Simulation summary

DFT-PBEsol run on Zn2SeS [P-4m2], under +2% of biaxial strain in the (001) plane finished: length of lattice vector a = 3.966 Å, cell parameter along the c axis = 5.346 Å
PBE+D3(BJ) run on monoclinic AlGaS3 [Cm], (010) slab, 5.4 Å film finished: ionization energy = 5.74 eV
DFT (LDA) run on orthorhombic Si4Ti3W [Pmm2] finished: DOS within ~0.4 eV of E_F = 0.595 states/eV per atom
DFT-HSE06 run on trigonal IPZr [P3m1] finished: theoretical electronic band gap = 2.05 eV